DFT results

When a neutral Ba vacancy in BaIrGa2 (space group P63/mmc) (32-atom cell) is calculated with hybrid DFT (HSE06), the density of electronic states g(E) within roughly 0.4 eV on either side of the Fermi level is 0.505 states/eV per atom.

When Au substituting for Ag (site 1 of 7) in NiAg11Sn4 (space group Pmm2) (1 in 22) is calculated with OFR2, the density of electronic states g(E) within roughly 0.4 eV on either side of the Fermi level is 0.333 states/eV per atom.

We ran DFT (r2SCAN) on neutral v_Co in CoPtNi2 (space group I-4m2, No. 119) (32 atoms per supercell) (remark: doubtful: the cells may be in different spin or electronic states, so their differences needn't come from the stated change) and found that its density of electronic states g(E) within roughly 0.4 eV on either side of the Fermi level is 0.906 states/eV per atom, its spin polarisation of the electronic states near the Fermi level is -69.16 %, its net spin magnetisation per cell is 30.34 Bohr magnetons and its maximum spin magnetic moment on a single atom is 2.165 Bohr magnetons.

We ran hybrid DFT (HSE06) on F_O (3-fold site) in SrCu2O3 (space group Cmmm, No. 65) (16.7% F doping) (remark: doubtful: it relaxed to a cell whose proportions differ from the given one's by over 8%) and found that its density of electronic states g(E) within roughly 0.4 eV on either side of the Fermi level is 0.205 states/eV per atom.

When TiRhP (space group P31m, No. 157) is calculated with DFT (PBEsol), the density of electronic states g(E) within roughly 0.4 eV on either side of the Fermi level is 0.662 states/eV per atom.

We ran DFT (r2SCAN) on MgLaCu2Si2 (space group C2/m, No. 12) and found that its density of electronic states g(E) within roughly 0.4 eV on either side of the Fermi level is 0.340 states/eV per atom.

We ran MS0 on Nb_Ti in TiTaSn4 (space group I4/mcm, No. 140) (site fraction 1/4) and found that its density of electronic states g(E) within roughly 0.4 eV on either side of the Fermi level is 0.584 states/eV per atom.

We ran DFT (r2SCAN) on Ga_Fe in tetrataenite (NiFe) (site fraction 1/16) and found that its density of electronic states g(E) within roughly 0.4 eV on either side of the Fermi level is 0.570 states/eV per atom, its spin polarisation of the electronic states near the Fermi level is -51.51 %, its net spin magnetisation per cell is 51.85 Bohr magnetons and its maximum spin magnetic moment on a single atom is 2.868 Bohr magnetons.

We ran hybrid DFT (HSE06) on ZrNb2CN2 (space group P-3m1, No. 164) and found that its density of electronic states g(E) within roughly 0.4 eV on either side of the Fermi level is 0.307 states/eV per atom.

When neutral Pd_Ru in RuPt4Pd (space group P4/mmm, No. 123) (54 atoms per supercell) is calculated with hybrid DFT (HSE06), the density of electronic states g(E) within roughly 0.4 eV on either side of the Fermi level is 0.956 states/eV per atom.

When Ta_Nb in NbAu2 (space group P6/mmm, No. 191) (site fraction 1/9) is calculated with r²SCAN+SOC, the density of electronic states g(E) within roughly 0.4 eV on either side of the Fermi level is 0.346 states/eV per atom.

We ran LDA+U on F substituting for O in Gd2BiO2 (space group I4/mmm) (25% F) and found that its density of electronic states g(E) within roughly 0.4 eV on either side of the Fermi level is 0.191 states/eV per atom, its spin polarisation of the electronic states near the Fermi level is 4.24 %, its net spin magnetisation per cell is 28.1 Bohr magnetons and its maximum spin magnetic moment on a single atom is 6.872 Bohr magnetons.

When Cu3AsSe4 (space group Pmn21) is calculated with r²SCAN+D3(BJ)-ATM, the density of electronic states g(E) within roughly 0.4 eV on either side of the Fermi level is 0.300 states/eV per atom.

We ran HSE03 on Sr2Zn7Al (space group C222, No. 21) and found that its density of electronic states g(E) within roughly 0.4 eV on either side of the Fermi level is 0.438 states/eV per atom.

When Sr2ZnIn2 (space group C2/m, No. 12) is calculated with r²SCAN+D3(BJ), the density of electronic states g(E) within roughly 0.4 eV on either side of the Fermi level is 0.617 states/eV per atom.

We ran DFT (r2SCAN) on Pd substituting for Pt (next to 8 Fe, 1 Ni and 3 Pt) in Fe3Co2Pt4Ni (space group Pmm2) (1 in 16) and found that its density of electronic states g(E) within roughly 0.4 eV on either side of the Fermi level is 0.683 states/eV per atom, its spin polarisation of the electronic states near the Fermi level is -56.07 %, its net spin magnetisation per cell is 61.35 Bohr magnetons and its maximum spin magnetic moment on a single atom is 3.193 Bohr magnetons.